Computed values

MgAg₆F₁₂ in R3̄ by r2SCAN meta-GGA -> net moment 0.21 μB per atom